Calculated properties

| Formula | Symmetry | System | Functional | Remark | Result |
|---|---|---|---|---|---|
| V_O with added N near the a-Al2O3/a-InGaZnO4 interface | - | d_int = 5.1 Å (in a-Al2O3, from interface #1) | HSE06 hybrid DFT | one site in one model | net spin polarization N↑ − N↓ in charge state -1 0.00 μ_B; closest-neighbor bond length of the N atom, to Al, charge state -1 1.83 Å; IAO-based partial atomic charge on N at total charge -1 -1.12 e |
| aluminium nitride | P6_3mc | ordered substitutional alloy with Be occupying 1/8 of the Al sites, wurtzite, charge-neutral Al7BeN8 supercell, space group P3m1 | RPBE | - | average lattice parameter a referred to the host unit cell 3.126 Å; average c-axis length normalized to the host unit cell 4.974 Å |